Computed values

Compound; Functional; Remark; Migration barrier of the interstitial O (along [-111]) [eV]; Migration barrier of the interstitial O (along [1-45]) [eV]
O diffusion along the Σ7 (321)[-111] symmetric tilt grain boundary in fcc Cu; RPBE; the same calculation in r2SCAN missed its lab check; 0.49; 0.49